DFT results

When ordered SnSe₁.₂₅S₀.₇₅ [No. 8] is calculated with PBE+D3(BJ) (remark: doubtful), the electron band mass is 0.41 m_0.

When wurtzite-derived ZnSiN₂ (+0.75% [100] uniaxial strain) is calculated with PBE, the electron band mass is 0.37 m_0.

We ran PBEsol on YSc₂InN₄ [No. 47] (+3% (100) biaxial strain) and found that its electron band mass is 0.27 m_0.

When ordered W₀.₅Mo₀.₅Se₀.₂₅Te₁.₇₅ [No. 156] is calculated with PBE, the electron band mass is 0.59 m_0.

When a sheet of PtPdS₄ (both in-plane lattice constants changed by -1.5%) is calculated with rev-vdW-DF2 (remark: doubtful), the electron band mass is 0.43 m_0.

We ran mBJ on GaP [No. 166] (-1.6% (10-10) biaxial strain) (remark: doubtful) and found that its electron band mass is 0.32 m_0. In the lab, GaP (F-43m) shows an electron mass of 0.25 m_e (n-type, cyclotron mass, B along [100], pulsed-field cyclotron resonance).

We ran LDA on Zr2RhAuSn2 [R3m] and found that its electron band mass is 1.00 m_0.

We ran r2SCAN+rVV10 on MnZnS₂ [No. 8] (remark: doubtful) and found that its electron band mass is 0.27 m_0.

When In₃AlGa₂N₆ [No. 157] is calculated with LDA, the electron band mass is 0.09 m_0.

When AlBN₂ [No. 59] is calculated with rev-vdW-DF2, the electron band mass is 0.62 m_0.

When beta-NaS (biaxially strained by +3% in the (0001) plane, cell otherwise fixed) is calculated with PBE, the electron band mass is 0.57 m_0.

When Ruddlesden–Popper Sr₄Ti₃O₁₀ (+1.6% [100] uniaxial strain) is calculated with PBEsol, the electron band mass is 0.60 m_0.

We ran PBEsol on YLuSi₂O₇ [No. 5] (-1.6% [001] uniaxial strain) and found that its electron band mass is 0.49 m_0.

We ran PBEsol on HfSiC2 [P63mc] and found that its electron band mass is 0.49 m_0.

We ran LDA+SOC on a sheet of Zr2S3Se (-0.8% biaxial strain in its plane) (remark: doubtful) and found that its electron band mass is 1.66 m_0.

When NaCrSe2 [C2/m] is calculated with PBE (remark: not the ground state; doubtful), the electron band mass is 0.51 m_0.